Compound	Space group	Functional	Result
AlCuEr	P-62m	DFT-r2SCAN	Al-site V_zz 0.60 ×10²¹ V/m²; Al-site field-gradient asymmetry parameter 0.00; abs(C_Q) for Al 2.13 MHz; highest ν_NQR(Al) 0.640 MHz
Tc₂ZnO₈	P-3m1	r²SCAN+rVV10	Zn-site V_zz -0.011 ×10²¹ V/m²; Zn-site field-gradient asymmetry parameter 0.00; abs(C_Q) for Zn 0.034 MHz; highest ν_NQR(Zn) 0.010 MHz; Tc-site V_zz 1.01 ×10²¹ V/m²; Tc-site field-gradient asymmetry parameter 0.00
AgSrGe₂	P2₁/m	DFT-r2SCAN	Sr-site V_zz -1.70 ×10²¹ V/m²; Sr-site field-gradient asymmetry parameter 0.99; abs(C_Q) for Sr 12.6 MHz; highest ν_NQR(Sr) 1.91 MHz; Ag-site V_zz 7.24 ×10²¹ V/m²; Ag-site field-gradient asymmetry parameter 0.31
NiS	P6₃/m	DFT-r2SCAN	Ni-site V_zz 5.33 ×10²¹ V/m²; Ni-site field-gradient asymmetry parameter 0.37; abs(C_Q) for Ni 20.9 MHz; highest ν_NQR(Ni) 10.7 MHz; S-site V_zz 2.74 ×10²¹ V/m²; S-site field-gradient asymmetry parameter 0.92
HfY₂Na₂S₆	C2/m	DFT-r2SCAN	Na-site V_zz -0.28 ×10²¹ V/m²; Na-site field-gradient asymmetry parameter 0.10; abs(C_Q) for Na 0.716 MHz; highest ν_NQR(Na) 0.359 MHz; Y-site V_zz 2.32 ×10²¹ V/m²; Y-site field-gradient asymmetry parameter 0.20
CuSeS	P2₁3	DFT-r2SCAN	S-site V_zz 16.4 ×10²¹ V/m²; S-site field-gradient asymmetry parameter 0.00; abs(C_Q) for S 27.5 MHz; highest ν_NQR(S) 13.8 MHz
SrHfBi3	Pbcm	r²SCAN+rVV10	Sr-site V_zz -1.63 ×10²¹ V/m²; Sr-site field-gradient asymmetry parameter 0.08; abs(C_Q) for Sr 12.0 MHz; highest ν_NQR(Sr) 2.00 MHz; Hf-site V_zz -15.4 ×10²¹ V/m²; Hf-site field-gradient asymmetry parameter 0.02
TlPdH2Cl8	P-1	r²SCAN+rVV10	Tl-site V_zz -20.6 ×10²¹ V/m²; Tl-site field-gradient asymmetry parameter 0.90; H-site V_zz 1.04 ×10²¹ V/m²; H-site field-gradient asymmetry parameter 0.15; abs(C_Q) for H 0.072 MHz; highest ν_NQR(H) 0.056 MHz